Computed values

tantalum aluminum carbide Ta₄AlC₃ (P6₃/mmc), dilute point defect O_{C}
functional: r²SCAN
remark: with a chemical potential of -0.37 eV for the replaced atom
heat of solution from its element: -2.32 eV

calcium tantalum oxide CaTa₂O₆ (Pm3̄), (100) surface plane, top layer a half layer of CaO₂, then 2 O, from the bulk band edges
functional: r²SCAN
electron affinity: 4.08 eV

Ca10V3O12(PO4)3F2 (P-6), (10-11) surface, ending in O over half a plane of Ca, O, O and CaVO and, on the other side, ending in O over half a plane of Ca, O, O and CaOP
functional: r²SCAN
mean surface energy: 0.84 J/m²
filled surface states above valence top: 0.42 eV
empty surface states below conduction bottom: 0.24 eV
mean tensile surface stress averaged over directions: 0.1 N/m

luzonite Ga₀.₇₅Al₀.₂₅As (P4̄3m), point defect As_{Al}
functional: r2SCAN with HSE06 band edges
zero phonon line (hole capture at charge 0): 0.97 eV
relaxation energy (hole capture at charge 0): 0.10 eV
emission peak if radiative (hole capture at charge 0): 0.87 eV
emission width at 300 K (hole capture at charge 0): 0.17 eV

NiIr3O6 (P2/m), (100) surface, ending in O over 2 Ir and, on the other side, ending in O over O and NiIr
functional: r²SCAN
mean surface energy: 1.54 J/m²
mean tensile surface stress averaged over directions: 2.2 N/m

hafnium oxide HfO₂ (Pca2₁), point defect Niᵢ
functional: r2SCAN with HSE06 band edges
remark: further charges may be stable
transition level above valence band (+1/0): 3.93 eV
transition level below conduction band (+1/0): 2.16 eV
transition level above valence band (0/-2): 4.85 eV
transition level below conduction band (0/-2): 1.23 eV

PbTeSe (Se fraction 0.886) (Fm3̄m), substitutionally disordered alloy
functional: HSE
calculated band gap: 0.77 eV

Cs3CdCl5 (I4/mcm), (100) surface, ending in CsCl2 over CsCdCl, from the bulk band edges
functional: r2SCAN+rVV10
ionization energy: 6.06 eV

zinc blende BN, interstitial phosphorus (Pᵢ) diffusion, +1 charge state
functional: r²SCAN
remark: At the highest saddle the closed shell isn't the lowest electronic state; this method missed its lab check
migration barrier (in all three dimensions): 4.14 eV

Ti2Bi (I4/mmm), (001) surface, ending in Bi over Ti
functional: r²SCAN
outer atoms move out from slab middle (Bi): 0.06 Å

takedaite (Ca₃(BO₃)₂), point defect Si_{B}
functional: DD-RSH-CAM
transition level above valence band (+1/0): 5.10 eV
transition level below conduction band (+1/0): 3.69 eV
transition level above valence band (0/-1): 5.36 eV
transition level below conduction band (0/-1): 3.43 eV

full-Heusler Co₂FeAl, (111) surface plane, top layer Al, then Co and, on the other side, top layer Co, then Fe
functional: r²SCAN
mean surface energy: 2.98 J/m²
mean tensile surface stress averaged over directions: 1.7 N/m